First-principles data

* NbMo3S8 (Pmm2): LDA DOS within ~0.4 eV of EF 0.237 states/eV per atom
* Ni2PCl (P-4m2), +3% biaxial strain in the (001) plane, other dimensions held: WC (remark: without LO-TO splitting) highest Γ-point phonon frequency 477 cm-1
* HgSiNP (P-6m2): r2SCAN+rVV10 DOS within ~0.2 eV of EF 0.817 states/eV per atom
* GeSi3C4 (P3m1), on the lattice of SnSi3C4: PET-OMat-S+D3(BJ) (machine-learned potential) bulk modulus B 137 GPa